the gas-phase dissociative ionization e⁻ + BMeBr2 → BBr2 + CH3⁺ + 2 e⁻ | ωB97M-V//ωB97X-D3(BJ) (remark: not checked against measurements) | 0 K thermochemical threshold energy 14.31 eV
TiI + Cl⁻ channel of DEA to gaseous TiClI | B2GP-PLYP-D3(BJ)//ωB97X-D3(BJ) (remark: not checked against measurements) | 0 K thermochemical threshold energy 1.54 eV
the gas-phase dissociative ionization e⁻ + Ti(O)H → TiH⁺ + O + 2 e⁻ | ωB97M-V//ωB97X-D3(BJ) (remark: not checked against measurements; unsure, as CCSD(T) disagrees) | 0 K thermochemical threshold energy 13.40 eV
SiHF + F⁻ channel of DEA to gaseous SiHF$_2$ | r2SCAN-D4//ωB97X-D3(BJ) (remark: not checked against measurements) | 0 K thermochemical threshold energy 2.21 eV